YBr3 (R-3): calculated and measured properties

Cohesive energy
- calculated, r2SCAN+rVV10: 4.33 eV/atom
- lab: 4.12 eV per atom (heats of formation)

Lattice constant a
- calculated, r2SCAN+D3(BJ): 7.087 Å
- calculated, HSE06+D3: 7.14 Å
- lab: 7.072 Å (BiI3 type)